Simulation summary

## IrAl (Pm-3m), He trapped at a vacancy of Al, He next to 8 Ir and 6 Al
r2SCAN results
remark: not checked against measurements; the real crystal is probably full of vacancies, unlike this ideal one
interstitial He–vacancy binding energy without zero-point correction (positive = attractive): 4.27 eV
E_bind(He_i–vacancy) incl. ZPE (attraction positive): 4.31 eV